[BEEF-vdW] ordered Mg0.5Cd0.5Se0.75Te0.25 (#160), (11-20) facet, 10.8 Å film: ionization potential = 5.67 eV
[r²SCAN] Y2ScN3 (P-3m1), (11-20) surface, 5.0 Å film: ionization potential = 2.86 eV
[HSE] Cd1 Hg1 Mg1 S3 (#44), (010) facet, 10.3 Å film: ionization potential = 6.41 eV
[LDA] Sr5CaO6 (C2/m), (010) surface, 10.8 Å film: ionization potential = 3.47 eV
[GGA-PBEsol] F1 H4 K5 (#71), (100) facet, 7.8 Å film: ionization potential = 3.43 eV
[HSE06+D3(BJ)] ordered SnS1.5Te0.5 (#26), 2D sheet, 1 layer (remark: doubtful): ionization potential = 6.02 eV
[r²SCAN] SmTlS2 (R-3m), (11-20) surface, 4.1 Å film: ionization potential = 5.05 eV
[HISS] Cs2SrZn2S4 (C2/m), (010) surface, 4.1 Å film: ionization potential = 4.71 eV
[HSE] lead sulfide (#194), (11-20) facet, 12.2 Å film: ionization potential = 4.64 eV [measured: PbS (Fm-3m): ionisation energy = 5 eV (photoemission threshold)]
[PBEsol+D3(BJ)] silicon ditelluride, neutral tellurium vacancy defect (VTe) (site 2 of 2) in a sheet, 24-atom cell: ionization potential = 5.22 eV
[HSE] calcium tungstate (#13), (010) facet, 11.5 Å film: ionization potential = 8.26 eV
[HISS] ordered GaP0.5Sb0.5 (#122), (110) facet, 8.2 Å film: ionization potential = 5.54 eV